Ga1 N1, interstitial fluorine atom, charge 0, spin 1/2, about Cs symmetry, nucleus: Ga with 4 N at 1.96 to 1.97 Å, 2.63 Å from the atom with the most spin; r²SCAN on HSE06 geometries (remark: this charge is never the stable one; the isotropic part lacks core polarization; in a test radical the isotropic part was over 25% off the all-electron value); A_iso(⁶⁹Ga): -37.9 MHz; axial hyperfine coupling constant b of ⁶⁹Ga (with A∥ = a + 2b): 0.91 MHz
beta-Ga2O3, nitrogen substituting for oxygen, charge +2, spin 1/2, on the O site with 3 Ga at a mean 1.91 Å, about C1 symmetry, nucleus: Ga with 5 O at 1.90 to 2.00 Å, 2.98 Å from the atom with the most spin; DD-PBE0 on HSE06 geometries (remark: the isotropic part lacks core polarization); A_iso(⁶⁹Ga): -11.6 MHz; axial hyperfine coupling constant b of ⁶⁹Ga (with A∥ = a + 2b): 1.41 MHz
Ga1 In1 O4 Zn1 (P2/m), gallium vacancy, Ga and Zn ordered in rows, charge -2, spin 1/2, about Cs symmetry, nucleus: Ga with 5 O at 1.81 to 2.15 Å, 2.15 Å from the atom with the most spin; PBEsol on HSE06 geometries (remark: this charge is never the stable one; a lower, rearranged state exists; the state is in doubt; the isotropic part lacks core polarization); A_iso(⁶⁹Ga): -39.3 MHz; axial hyperfine coupling constant b of ⁶⁹Ga (with A∥ = a + 2b): 0.25 MHz
As1 Ga1, oxygen substituting for arsenic, charge 0, spin 1/2, about C3v symmetry, nucleus: Ga with 4 As at 2.45 to 2.46 Å, 4.05 Å from the atom with the most spin, mean of 3 alike; PBEsol on HSE06 geometries (remark: this charge is never the stable one; the isotropic part lacks core polarization); A_iso(⁶⁹Ga): 110 MHz; axial hyperfine coupling constant b of ⁶⁹Ga (with A∥ = a + 2b): 4.51 MHz